DFT results

formula	space group	system	theory	net magnetic moment [μB per atom]
Cr2Co2AlGa	Aem2, no. 39	superlattice with a 2 + 2 repeat	PBEsol	0.03
MnAsTe2	R-3m, no. 166	superlattice with a 1 + 1 repeat	r2SCAN	1.14